rev-vdW-DF2 run on adsorbed SiH3CH3 on the Si-terminated (110) surface of Mo3Si at a preadsorbed Si coverage of 17.7 atoms nm⁻², slab cell with a surface area of 1.35 nm² (remark: the search may have missed a lower arrangement of the layer) finished: net adsorbate charge (Bader partitioning of the electron density) = -0.03 e, ΔΦ_ads = -0.14 eV, highest-frequency harmonic mode of the adsorbate = 3023 cm⁻¹